DFT results

O-vacancy defect near the interface of an amorphous Al<sub>2</sub>O<sub>3</sub> film on amorphous In<sub>3</sub>GaZn<sub>2</sub>O<sub>8</sub>, 0.6 Å into the amorphous In3GaZn2O8 from interface 2, total charge 0, reaction: the O vacancy + H2 → 2 H on its cations by RPBE (remark: one path at one site in one model; more than one step, with one saddle converged; the products have a lower arrangement; a lower spin state wasn't relaxed; not checked against measurements) → reverse barrier 0.78 eV